A surface Ru atom (bonded to 9 Ru, and to 2 C and Mo of the adsorbate; 0.2 Å above the adsorbate-free surface's top heavy atom; one of 2 alike) beside reacted Mo(C6H6)2 (split into C12H10Mo (on Ru) and 2 × H (on Ru)) on bare Ru(0001) (coverage 0.99 per nm²) was studied in RPBE ΔSCF on r2SCAN+rVV10 geometries (remark: its lab check passed, but had no case like this; other products may be lower), where its Ru 3d5/2 core-electron binding energy (CEBE) from E$_F$ on a scale anchored to one measured line equals 279.78 eV and its ΔBE(Ru 3d5/2) vs. the substrate peak equals -0.22 eV.
Within r2SCAN ΔSCF on r2SCAN+rVV10 geometries, a surface Ru atom (bonded to 6 Al and 4 Ru, and to O of the adsorbate; 0.1 Å above the adsorbate-free surface's top heavy atom) beside intact adsorbed SOCl2 on clean RuAl(110) slab (coverage 1.00 × 10¹⁴ cm⁻²) (remark: its lab check passed, but had no case like this; partly dissociated, with a bond stretched by over 18%; its calibration, in a metal, may not carry over; at best metastable, as a reacted form is lower) is found to have a Ru 3d5/2 core-electron binding energy (CEBE) from E$_F$ on a scale anchored to one measured line of 278.89 eV.